Computed values

formula, space group, method, largest principal effective mass of holes [m_0], energy separation to the next band at the valence band maximum [eV], minimum energy spacing between the highest and second-highest valence bands near the band edge [eV], abs(Ev↑ − Ev↓) [eV]
Co7 In1 Nb8 O48 Sr16, #225, r2SCAN+U, 6.52, 0.00, 0.00, 0.00